First-principles data

* SiCl₄ on Mo(110) with one threefold-hollow O per two surface Mo atoms in a (2×1) arrangement, molecular adsorption, coverage 0.89 nm⁻²: r2SCAN+rVV10 (remark: not checked against measurements; at best metastable, as a reacted form is lower in r2SCAN+rVV10) electronic adsorption energy ΔE_ads, exothermic negative -0.55 eV
* an isolated pair of neutral Na atoms, lowest electronic state found, head-on collision, by centre-of-mass energy: scalar-relativistic r2SCAN (remark: not checked against measurements) minimum interatomic separation R_min in a collision at 1 eV 1.893 angstrom, minimum interatomic separation R_min in a collision at 3 eV 1.580 angstrom, minimum interatomic separation R_min in a collision at 10 eV 1.268 angstrom, minimum interatomic separation R_min in a collision at 30 eV 1.028 angstrom, minimum interatomic separation R_min in a collision at 100 eV 0.782 angstrom, minimum interatomic separation R_min in a collision at 300 eV 0.517 angstrom
* isolated Ni⁰–Y⁰ atom pair, head-on approach along the lowest potential curve found, at the stated c.m. energy: scalar-relativistic Hartree-Fock (remark: not checked against measurements) minimum interatomic separation R_min in a collision at 10 eV 1.579 angstrom, minimum interatomic separation R_min in a collision at 30 eV 1.279 angstrom, minimum interatomic separation R_min in a collision at 100 eV 1.015 angstrom, minimum interatomic separation R_min in a collision at 300 eV 0.801 angstrom, minimum interatomic separation R_min in a collision at 1000 eV 0.597 angstrom, minimum interatomic separation R_min in a collision at 3000 eV 0.4159 angstrom
* orthorhombic AlCu₃ (space group Pmmn), copper interstitial, hollow-site interstitial rather than dumbbell, minimum-energy such site found, lattice a < b: RPBE + dilute-defect thermodynamics (remark: not checked against measurements) Arrhenius formation energy at 300 °C at exact stoichiometry 2.84 eV, effective formation energy at 300 °C with 0.2 at.% excess Al 2.91 eV, effective formation energy at 300 °C with 0.2 at.% excess Cu 2.78 eV
* amorphous SiO₂ surface with an OH density of 4.1 nm⁻², tricarbonyl(cycloheptatriene)molybdenum adsorbed on a full inhibitor layer of bis(dimethylamino)dimethylsilane (bound by SiMe2(NMe2)2 + H* → SiC4H12N* + C2H7N; 2.1 per nm²), 1.45 nm² supercell: transition-state theory on ωB97M-V//r2SCAN+rVV10 (remark: not checked against measurements; one patch of a glass that a learned potential made; the slab has a lower form; with estimated vibrations) Arrhenius activation energy of molecular desorption at 250 °C 0.81 eV, decadic logarithm of the molecular desorption rate constant in s⁻¹ at 150 °C 8.3, decadic logarithm of the molecular desorption rate constant in s⁻¹ at 250 °C 10.2, decadic logarithm of the molecular desorption rate constant in s⁻¹ at 350 °C 11.4
* bond scission of adsorbed CH₂ that gives CH* and H* on ruthenium (10-11): harmonic transition-state theory on optB88-vdW//rev-vdW-DF2 (remark: the same calculation in rev-vdW-DF2 missed its lab check on barriers) log10 k_fwd (s⁻¹) at 200 °C 12.0, log10 k_fwd (s⁻¹) at 300 °C 12.2, log10 k_fwd (s⁻¹) at 400 °C 12.3, log10 of the reverse rate constant in s⁻¹ at 300 °C, per site at unit coverages 4.2
* 4H-SiC (space group P63mc), interstitial N, 4H polytype, neutral, 1 unpaired electron: HSE06 (partly with r2SCAN force constants) + T-matrix (remark: not checked against measurements; leaves out scattering by the defect's spin or reorientation; from a small supercell, whose images affect the defect strongly) phonon-scattering resonance frequency f_res 6.2 THz
* fluorinated m-HfO₂(-111) slab with 18.3 F atoms per nm² of surface, surface O atom (bonded to 3 Hf; 4.7 Å below the adsorbate-free surface's top heavy atom; one of 3 alike) beside intact adsorbed SiMe3Cl, 0.76 nm⁻² coverage: PBEsol ΔSCF on r2SCAN+rVV10 geometries (remark: its lab check passed, but had no case like this; the surface is metastable, as it has a lower form; a bond of the surface opens) binding energy E_b of the oxygen 1s level with respect to the vacuum level of the surface without adsorbates (calibrated to one measured line) 537.36 eV, O 1s binding energy shift relative to the substrate peak -0.47 eV